Calculated properties

crystal, case, functional, remark, result
reaction Ru(Me-amd)2* + O* → Ru(CH3NC(CH3)NCH2)(Me-amd)* + OH* on Ru(10-11), "Me-amd: N,N'-dimethylacetamidinate", harmonic transition-state theory on rev-vdW-DF2, this method missed its lab check on barriers, "log10(k_f/s⁻¹) at 200 °C, per site at unit coverages 1.1; log10(k_f/s⁻¹) at 300 °C, per site at unit coverages 3.2; log10(k_f/s⁻¹) at 400 °C, per site at unit coverages 4.6; log10 of the site-normalized backward rate constant in s⁻¹ at unit coverages, 300 °C 4.6"
the reaction Ti(CH3)2* + H* → Ti(CH3)* + CH4* on Si-terminated TiSi(210) (axes b < c < a), -, harmonic transition-state theory on RPBE//rev-vdW-DF2, "the saddle is only one stage's, and another may be higher; a lower minimum lies just before the saddle; DFT didn't follow the whole path", "log10(k_f/s⁻¹) at 200 °C, per site at unit coverages 5.4; log10(k_f/s⁻¹) at 300 °C, per site at unit coverages 6.8; log10(k_f/s⁻¹) at 400 °C, per site at unit coverages 7.7"
the reaction CH3C* → CH2C* + H* on Si-terminated ZrSi2(021) (axes c < a < b), -, harmonic transition-state theory on rev-vdW-DF2, this method missed its lab check on barriers, "200 °C forward rate constant, log10(k/s⁻¹) 4.7; 300 °C forward rate constant, log10(k/s⁻¹) 6.0; 400 °C forward rate constant, log10(k/s⁻¹) 6.9; log10 of the site-normalized backward rate constant in s⁻¹ at unit coverages, 300 °C 7.3"
elementary step Al(CH3)F* + * → Al(CH3)* + F* on W(110), -, harmonic transition-state theory on r2SCAN+rVV10//rev-vdW-DF2, the same calculation in rev-vdW-DF2 missed its lab check on barriers, "200 °C forward rate constant, log10(k/s⁻¹) 8.1; 300 °C forward rate constant, log10(k/s⁻¹) 9.0; 400 °C forward rate constant, log10(k/s⁻¹) 9.6; log10 of the site-normalized backward rate constant in s⁻¹ at unit coverages, 300 °C 10.3"
elementary step HCO* + * → CO* + H* on Mo(321), -, harmonic transition-state theory on rev-vdW-DF2, this method missed its lab check on barriers, "200 °C forward rate constant, log10(k/s⁻¹) 9.0; 300 °C forward rate constant, log10(k/s⁻¹) 9.8; 400 °C forward rate constant, log10(k/s⁻¹) 10.4; log10 of the site-normalized backward rate constant in s⁻¹ at unit coverages, 300 °C 4.5"
the reaction Al(hfac)* → Al* + hfac* on Rh(111), hfac: hexafluoroacetylacetonate, harmonic transition-state theory on RPBE//rev-vdW-DF2, -, "200 °C forward rate constant, log10(k/s⁻¹) -3.6; 300 °C forward rate constant, log10(k/s⁻¹) -0.7; 400 °C forward rate constant, log10(k/s⁻¹) 1.3; log10 of the site-normalized backward rate constant in s⁻¹ at unit coverages, 300 °C 10.5"
the reaction AlCpCl* → AlCl* + (Cp)* on Al-terminated θ-CuAl2(001), -, harmonic transition-state theory on r2SCAN+rVV10//rev-vdW-DF2, the same calculation in rev-vdW-DF2 missed its lab check on barriers; no saddle was found on the path, "200 °C forward rate constant, log10(k/s⁻¹) 10.1; 300 °C forward rate constant, log10(k/s⁻¹) 10.5; 400 °C forward rate constant, log10(k/s⁻¹) 10.7; log10 of the site-normalized backward rate constant in s⁻¹ at unit coverages, 300 °C 11.7"
the reaction CH* → C* + H* on Al/Sc-terminated Al3Sc(111) precovered with 13.8 Al per nm², 1.16 nm² cell, harmonic transition-state theory on r2SCAN+rVV10//rev-vdW-DF2, the same calculation in rev-vdW-DF2 missed its lab check on clean surfaces' barriers, "200 °C forward rate constant, log10(k/s⁻¹) -2.5; 300 °C forward rate constant, log10(k/s⁻¹) 0.3; 400 °C forward rate constant, log10(k/s⁻¹) 2.2; log10 of the site-normalized backward rate constant in s⁻¹ at unit coverages, 300 °C 6.0"
the reaction HCO* → CO* + H* on Al/Rh-terminated RhAl(110), -, harmonic transition-state theory on RPBE//rev-vdW-DF2, -, "200 °C forward rate constant, log10(k/s⁻¹) 6.8; 300 °C forward rate constant, log10(k/s⁻¹) 8.0; 400 °C forward rate constant, log10(k/s⁻¹) 8.7; log10 of the site-normalized backward rate constant in s⁻¹ at unit coverages, 300 °C -3.8"
reaction TiCpNCl3* → TiCpNCl2* + Cl* on N/Ti-terminated TiN(100), -, harmonic transition-state theory on optB88-vdW//rev-vdW-DF2, the same calculation in rev-vdW-DF2 missed its lab check on barriers, "200 °C forward rate constant, log10(k/s⁻¹) 8.5; 300 °C forward rate constant, log10(k/s⁻¹) 9.3; 400 °C forward rate constant, log10(k/s⁻¹) 9.9; log10 of the site-normalized backward rate constant in s⁻¹ at unit coverages, 300 °C 8.0"
the reaction WOCl4* + H* → WOCl3* + HCl* on Si-terminated tetragonal WSi2(112), -, harmonic transition-state theory on rev-vdW-DF2, "this method missed its lab check on barriers; the saddle is only one stage's, and another may be higher; a lower path, on which other bonds change too, may exist; the barrier may be far too high, as the path may not begin at the reactant's lowest pose; DFT didn't follow the whole path", "log10(k_f/s⁻¹) at 200 °C, per site at unit coverages -8.0; log10(k_f/s⁻¹) at 300 °C, per site at unit coverages -4.3; log10(k_f/s⁻¹) at 400 °C, per site at unit coverages -1.7"
formation of Mo(NH)F* and HF* from Mo(HF)(NH)F* on the Mo/N-terminated (001) facet of β-phase Mo2N, -, harmonic transition-state theory on optB88-vdW//rev-vdW-DF2, the same calculation in rev-vdW-DF2 missed its lab check on barriers, "200 °C forward rate constant, log10(k/s⁻¹) 11.3; 300 °C forward rate constant, log10(k/s⁻¹) 11.7; 400 °C forward rate constant, log10(k/s⁻¹) 12.0; log10 of the site-normalized backward rate constant in s⁻¹ at unit coverages, 300 °C 10.7"
step in which adsorbed CH2CHCHCHCHCHCC and adsorbed O react to give adsorbed CHCHCHCHCHCHCC and adsorbed OH on Cu(111), -, harmonic transition-state theory on optB88-vdW//rev-vdW-DF2, the same calculation in rev-vdW-DF2 missed its lab check on barriers, "log10(k_f/s⁻¹) at 200 °C, per site at unit coverages 2.7; log10(k_f/s⁻¹) at 300 °C, per site at unit coverages 4.4; log10(k_f/s⁻¹) at 400 °C, per site at unit coverages 5.7; log10 of the site-normalized backward rate constant in s⁻¹ at unit coverages, 300 °C 6.4"
reaction of adsorbed NH3 with adsorbed F to give adsorbed NH2 and adsorbed HF on Ir(111) pre-covered with 13.6 F atoms per nm², slab cell with a surface area of 1.03 nm², harmonic transition-state theory on r2SCAN+rVV10//rev-vdW-DF2, "the same calculation in rev-vdW-DF2 missed its lab check on clean surfaces' barriers; only an estimate, as no saddle converged; may be too fast, as any rise to the separated fragments isn't counted", "log10(k_f/s⁻¹) at 200 °C, per site at unit coverages 0.8; log10(k_f/s⁻¹) at 300 °C, per site at unit coverages 3.0; log10(k_f/s⁻¹) at 400 °C, per site at unit coverages 4.6"
reaction Ru(C6H6)* → Ru(cyclo[CCHCHCHCHCH])* + H* on Al-terminated RuAl(100), -, harmonic transition-state theory on r2SCAN+rVV10//rev-vdW-DF2, the same calculation in rev-vdW-DF2 missed its lab check on barriers, "200 °C forward rate constant, log10(k/s⁻¹) -10.9; 300 °C forward rate constant, log10(k/s⁻¹) -6.8; 400 °C forward rate constant, log10(k/s⁻¹) -3.9; log10 of the site-normalized backward rate constant in s⁻¹ at unit coverages, 300 °C 3.5"
CH3CHCHC(ads) → CH3CCHC(ads) + H(ads) on CoSi(100) with mixed Co/Si termination, -, harmonic transition-state theory on r2SCAN+rVV10//rev-vdW-DF2, the same calculation in rev-vdW-DF2 missed its lab check on barriers; the slab's lower magnetic state isn't used, "200 °C forward rate constant, log10(k/s⁻¹) 6.9; 300 °C forward rate constant, log10(k/s⁻¹) 8.0; 400 °C forward rate constant, log10(k/s⁻¹) 8.8; log10 of the site-normalized backward rate constant in s⁻¹ at unit coverages, 300 °C 8.3"
reaction SiCl* → Cl* + Si* on Si/Ti-terminated C54-TiSi2(131) (axes a < b < c), -, harmonic transition-state theory on rev-vdW-DF2, this method missed its lab check on barriers; the saddle is mainly another motion than the bond's breaking, "200 °C forward rate constant, log10(k/s⁻¹) 12.1; 300 °C forward rate constant, log10(k/s⁻¹) 12.1; 400 °C forward rate constant, log10(k/s⁻¹) 12.1; log10 of the site-normalized backward rate constant in s⁻¹ at unit coverages, 300 °C 3.0"
reaction iPr-amd* → CH3CH(CH2)NC(CH3)NCH(CH3)CH3* + H* on Al/Co-terminated CoAl(110), "iPr-amd: N,N'-diisopropylacetamidinate", harmonic transition-state theory on optB88-vdW//rev-vdW-DF2, the same calculation in rev-vdW-DF2 missed its lab check on barriers; the program warned about an electronic state, "200 °C forward rate constant, log10(k/s⁻¹) 9.4; 300 °C forward rate constant, log10(k/s⁻¹) 10.0; 400 °C forward rate constant, log10(k/s⁻¹) 10.5; log10 of the site-normalized backward rate constant in s⁻¹ at unit coverages, 300 °C 3.6"
splitting of chemisorbed AlH(CH3)2 into adsorbed Al(CH3)2 and a hydrogen adatom on Al-terminated Al3Ti(110), -, harmonic transition-state theory on r2SCAN+rVV10//rev-vdW-DF2, the same calculation in rev-vdW-DF2 missed its lab check on barriers, "200 °C forward rate constant, log10(k/s⁻¹) 9.0; 300 °C forward rate constant, log10(k/s⁻¹) 9.8; 400 °C forward rate constant, log10(k/s⁻¹) 10.4; log10 of the site-normalized backward rate constant in s⁻¹ at unit coverages, 300 °C 9.7; log10 of the reaction probability per gas-surface collision at 300 °C 0.0"
the reaction Al(CH3)* → Al* + CH3* on Ni(111), -, harmonic transition-state theory on rev-vdW-DF2, this method missed its lab check on barriers, "200 °C forward rate constant, log10(k/s⁻¹) -1.0; 300 °C forward rate constant, log10(k/s⁻¹) 1.2; 400 °C forward rate constant, log10(k/s⁻¹) 2.8; log10 of the site-normalized backward rate constant in s⁻¹ at unit coverages, 300 °C 7.3"
reaction Ta(N(CH3)2)5(NH2)* → Ta(N(CH3)2)5(NH)* + H* on N-terminated ε-TaN(10-11), -, harmonic transition-state theory on RPBE//rev-vdW-DF2, -, "200 °C forward rate constant, log10(k/s⁻¹) 4.1; 300 °C forward rate constant, log10(k/s⁻¹) 5.5; 400 °C forward rate constant, log10(k/s⁻¹) 6.5; log10 of the site-normalized backward rate constant in s⁻¹ at unit coverages, 300 °C -5.3"
the reaction Mo(C6H6)* → Mo(cyclo[CCHCHCHCHCH])* + H* on Si-terminated hexagonal MoSi2(10-11), -, harmonic transition-state theory on r2SCAN+rVV10//rev-vdW-DF2, the same calculation in rev-vdW-DF2 missed its lab check on barriers, "200 °C forward rate constant, log10(k/s⁻¹) -7.5; 300 °C forward rate constant, log10(k/s⁻¹) -3.9; 400 °C forward rate constant, log10(k/s⁻¹) -1.3; log10 of the site-normalized backward rate constant in s⁻¹ at unit coverages, 300 °C -2.5"
PtO* dissociation to Pt* and O* on the Pt(111) surface, -, harmonic transition-state theory on r2SCAN+rVV10//rev-vdW-DF2, "the same calculation in rev-vdW-DF2 missed its lab check on barriers; the barrier may be far too high, as the path may not begin at the reactant's lowest pose", "200 °C forward rate constant, log10(k/s⁻¹) 5.7; 300 °C forward rate constant, log10(k/s⁻¹) 6.8; 400 °C forward rate constant, log10(k/s⁻¹) 7.6; log10 of the site-normalized backward rate constant in s⁻¹ at unit coverages, 300 °C 5.2"
the reaction CH3NCH* → CH2NCH* + H* on Si-terminated CoSi2(111), -, harmonic transition-state theory on rev-vdW-DF2, this method missed its lab check on barriers, "200 °C forward rate constant, log10(k/s⁻¹) -0.5; 300 °C forward rate constant, log10(k/s⁻¹) 1.7; 400 °C forward rate constant, log10(k/s⁻¹) 3.2; log10 of the site-normalized backward rate constant in s⁻¹ at unit coverages, 300 °C 7.6"
the reaction Al(N(CH3)2)(acac)* → Al(N(CH3)2)* + acac* on Al/Ni-terminated NiAl(110), acac: acetylacetonate, harmonic transition-state theory on RPBE//rev-vdW-DF2, -, "200 °C forward rate constant, log10(k/s⁻¹) -4.3; 300 °C forward rate constant, log10(k/s⁻¹) -1.0; 400 °C forward rate constant, log10(k/s⁻¹) 1.4; log10 of the site-normalized backward rate constant in s⁻¹ at unit coverages, 300 °C 7.1"
iodine transfer from adsorbed SiIOC(CH3)(CHC(CH3)(O)) to the Ru/Si-terminated (110) surface of CsCl-structured RuSi (forming SiOC(CH3)(CHC(CH3)(O))* + I*), -, harmonic transition-state theory on RPBE//rev-vdW-DF2, -, "200 °C forward rate constant, log10(k/s⁻¹) 3.5; 300 °C forward rate constant, log10(k/s⁻¹) 4.9; 400 °C forward rate constant, log10(k/s⁻¹) 5.9; log10 of the site-normalized backward rate constant in s⁻¹ at unit coverages, 300 °C 1.3"